First-principles data

formula	system	theory	remark	gallium-71 quadrupolar coupling C_Q [MHz]	EFG asymmetry parameter η
amorphous InGaZnO4	Ga atom (neighbours O at 1.95, 1.97, 2.05, 2.07 and 2.07 Å; H at 1.70 Å; nearest metal Ga at 3.02 Å; 1.7 Å from the defect) at interstitial H (charge -1; as H on metal; nearest metals Ga at 1.7 Å, Zn at 1.8 Å, Ga at 2.9 Å, Zn at 2.9 Å and Ga at 3.2 Å)	DFT-r2SCAN	such values missed their lab check; a learned potential made the glass; usually not the lowest form at this charge	7.4	0.58